Formula & Symmetry & Theory & Remark & Theoretical band gap [eV] \\
\hline
ScDy3S6 & R3, no. 146 & HSE06 & 4f levels left out & 3.11 \\
SnBeK2Te4 & I-42m, no. 121 & HSE06 & - & 1.45 \\
Lu2BaS4 & Cmcm, no. 63 & DD-r2SCANH with spin-orbit coupling & - & 2.55 \\
CuBa2O2Cl & R-3m, no. 166 & HSE06 & - & 3.88 \\
Ni2Re2TiHf3 & P-4m2, no. 115 & r²SCAN & - & 0.00 \\
Zn2CuCa2SbAs2 & P63/mmc, no. 194 & HSE06 & - & 0.00 \\
KTaB2O6 & R-3m, no. 166 & HSE06 & - & 4.56 \\
GaVNb2 & P42/mmc, no. 131 & PBE & - & 0.00 \\
Na4CuO4 & Cmcm & r2SCAN+rVV10 & - & 0.89 \\
Al2AgNaS4 & Pc, no. 7 & HSE06 & - & 3.68 \\
LaNaCs2Br6 & I4/m, no. 87 & HSEsol & - & 5.64 \\
K2SnGe2O7 & C2/c & r²SCAN & - & 3.43 \\
scheelite SrWO4 & I41/a & HSE06 & - & 6.18 \\
Sc2Cl3 & P6322, no. 182 & HSE06 & - & 0.00 \\
CaRa2Cl6 & Fm-3m, no. 225 & HSE06 & - & 5.61 \\
BaCoSiO4 & P63 & r2SCAN+U & - & 3.19 \\
Pt2Mg3LiAs & Cmme, no. 67 & r²SCAN & - & 0.00 \\
Li2SeBr6 & P-31m, no. 162 & GW (G0W0 from r2SCAN) & - & 3.70 \\
AuCsC2 & P42/mmc, no. 131 & HSE06 & - & 2.95 \\
Mn3Bi2Se6 & C222, no. 21 & r2SCAN+rVV10 & - & 0.20 \\
MnAuAl & I4mm & r²SCAN & - & 0.00 \\
MgCa2H4Te & P4/mmm, no. 123 & HSE06 & - & 0.33 \\
perovskite MgKF3 & Pm-3m, no. 221 & HSE06 & - & 9.61 \\
Be5Se4I2 & P-4m2, no. 115 & r2SCAN+rVV10 & - & 2.45 \\
VOI2 & Imm2, no. 44 & r2SCAN+U+rVV10 & - & 0.34 \\
SrSi6ON8 & Imm2, no. 44 & r²SCAN & - & 4.55 \\
Pd2Tl5F13 & Cmmm, no. 65 & HSE06 & - & 2.27 \\
TbNaO2 & C2, no. 5 & HSE06 & 4f levels left out & 5.59 \\
ReHfNaH6 & P3m1, no. 156 & HSE06 & - & 2.28 \\
ZrOS & R-3m, no. 166 & r2SCAN+rVV10 & - & 2.53 \\
BaTeCl6 & P63/m, no. 176 & HSE06 & - & 3.55 \\
Ti2SF & P-6m2 & PBE & - & 0.00 \\